Q: What does PET-OMat-S (machine-learned potential) give for omega-tantalum metal (remark: without LO-TO splitting)?
A: The highest optical phonon frequency at Γ is 145 1/cm.